DFT results

adlayer of Cp on Si-terminated tetragonal MoSi2(112), slab area 1.65 × 10⁻¹⁴ cm² per cell; r2SCAN+rVV10//rev-vdW-DF2 (remark: not checked against measurements; the surface itself rearranges; a forced packing, past saturation); ΔEf per adsorbate at 6.1 nm^-2 vs. CH4(g) and H2(g), mean 6.94 eV
an adlayer of CH3O on Mo(321), 1.11 nm² cell; optB88-vdW//rev-vdW-DF2; mean formation energy per adsorbate at 11.7 per nm², referenced to CH4(g), H2O(g) and H2(g) -0.07 eV